r2SCAN + spin-orbit coupling gives LiAg2Bi3S6 [C2/m] a valence spin splitting of 0.00 meV, a valence spin splitting coefficient α of 0.00 eV Å, a conduction spin splitting of 0.00 meV and a conduction spin splitting coefficient α of 0.00 eV Å.

r2SCAN + spin-orbit coupling gives AsSeS [P2_1, #4] a valence spin splitting of 69 meV, a valence spin splitting coefficient α of 0.49 eV Å and a conduction spin splitting of 32 meV.

r2SCAN + spin-orbit coupling predicts that RbLiAg2Te2 [C2/m] has a valence spin splitting of 0.00 meV, a valence spin splitting coefficient α of 0.00 eV Å, a conduction spin splitting of 0.00 meV and a conduction spin splitting coefficient α of 0.00 eV Å.

r2SCAN + spin-orbit coupling predicts that C12H16ClN5O2S [P-1, #2] has a valence spin splitting of 0.00 meV, a valence spin splitting coefficient α of 0.00 eV Å, a conduction spin splitting of 0.00 meV and a conduction spin splitting coefficient α of 0.00 eV Å.

r2SCAN + spin-orbit coupling gives Rb3Na2CeF9 [P-3m1] a valence spin splitting of 0.00 meV, a valence spin splitting coefficient α of 0.00 eV Å, a conduction spin splitting of 0.00 meV and a conduction spin splitting coefficient α of 0.00 eV Å.

r2SCAN + spin-orbit coupling gives KScP2S6 [Fdd2, #43] a valence spin splitting of 6 meV and a conduction spin splitting of 5 meV.

r2SCAN + spin-orbit coupling gives C12H32Se2Si4 [P-1, #2] a valence spin splitting of 0.00 meV, a valence spin splitting coefficient α of 0.00 eV Å, a conduction spin splitting of 0.00 meV and a conduction spin splitting coefficient α of 0.00 eV Å.

r2SCAN + spin-orbit coupling predicts that Ba2Te3O10 [C2/m, #12] has a valence spin splitting of 0.00 meV, a valence spin splitting coefficient α of 0.00 eV Å, a conduction spin splitting of 0.00 meV and a conduction spin splitting coefficient α of 0.00 eV Å.

r2SCAN + spin-orbit coupling predicts that Sr3AsP [C2/c, #15] has a valence spin splitting of 0.00 meV, a valence spin splitting coefficient α of 0.00 eV Å, a conduction spin splitting of 0.00 meV and a conduction spin splitting coefficient α of 0.00 eV Å.

r2SCAN + spin-orbit coupling predicts that Hg3Tl2S2 [Cmmm, #65] has a valence spin splitting of 0.00 meV, a valence spin splitting coefficient α of 0.00 eV Å, a conduction spin splitting of 0.00 meV and a conduction spin splitting coefficient α of 0.00 eV Å.

r2SCAN + spin-orbit coupling gives Ac3Ga2RhO9 [P-3m1, #164] a valence spin splitting of 0.00 meV, a valence spin splitting coefficient α of 0.00 eV Å, a conduction spin splitting of 0.00 meV and a conduction spin splitting coefficient α of 0.00 eV Å.

r2SCAN + spin-orbit coupling gives Cs2PtPo2 [Immm, #71] a valence spin splitting of 0.00 meV, a valence spin splitting coefficient α of 0.00 eV Å, a conduction spin splitting of 0.00 meV and a conduction spin splitting coefficient α of 0.00 eV Å.

r2SCAN + spin-orbit coupling gives KLiZnO2 [C2/m, #12] a valence spin splitting of 0.00 meV, a valence spin splitting coefficient α of 0.00 eV Å, a conduction spin splitting of 0.00 meV and a conduction spin splitting coefficient α of 0.00 eV Å.

r2SCAN + spin-orbit coupling predicts that FrYS4 [P4/nbm] has a valence spin splitting of 0.00 meV, a valence spin splitting coefficient α of 0.00 eV Å, a conduction spin splitting of 0.00 meV and a conduction spin splitting coefficient α of 0.00 eV Å.

r2SCAN + spin-orbit coupling predicts that C20H12F4N2 [P21/c] has a valence spin splitting of 0.00 meV, a valence spin splitting coefficient α of 0.00 eV Å, a conduction spin splitting of 0.00 meV and a conduction spin splitting coefficient α of 0.00 eV Å.

r2SCAN + spin-orbit coupling gives YHBrCl [P-6m2, #187] a valence spin splitting of 2 meV and a conduction spin splitting of 0.00 meV.

r2SCAN + spin-orbit coupling gives Np2O5Cl4 [P-1, #2] a valence spin splitting of 0.00 meV, a valence spin splitting coefficient α of 0.00 eV Å, a conduction spin splitting of 0.00 meV and a conduction spin splitting coefficient α of 0.00 eV Å.

r2SCAN + spin-orbit coupling predicts that KNa2AuS2 [Pnnm, #58] has a valence spin splitting of 0.00 meV, a valence spin splitting coefficient α of 0.00 eV Å, a conduction spin splitting of 0.00 meV and a conduction spin splitting coefficient α of 0.00 eV Å.

r2SCAN + spin-orbit coupling gives Y3ReO8 [P21/c] a valence spin splitting of 0.00 meV, a valence spin splitting coefficient α of 0.00 eV Å, a conduction spin splitting of 0.00 meV and a conduction spin splitting coefficient α of 0.00 eV Å.

r2SCAN + spin-orbit coupling gives C3H5N7O2 [Cc] a valence spin splitting of 0.00 meV and a conduction spin splitting of 0.00 meV.

r2SCAN + spin-orbit coupling gives RbMnO4 [Pnma, #62] a valence spin splitting of 0.00 meV, a valence spin splitting coefficient α of 0.00 eV Å, a conduction spin splitting of 0.00 meV and a conduction spin splitting coefficient α of 0.00 eV Å.

r2SCAN + spin-orbit coupling predicts that Rb4TlLa3O8 [R-3m, #166] has a valence spin splitting of 0.00 meV, a valence spin splitting coefficient α of 0.00 eV Å, a conduction spin splitting of 0.00 meV and a conduction spin splitting coefficient α of 0.00 eV Å.

r2SCAN + spin-orbit coupling gives Cs2Te4O9 [I-42d] a valence spin splitting of 0.00 meV and a conduction spin splitting of 0.00 meV.

r2SCAN + spin-orbit coupling predicts that CsRbAgBi [Ama2, #40] has a valence spin splitting of 45 meV, a conduction spin splitting of 5 meV and a conduction spin splitting coefficient α of 0.35 eV Å.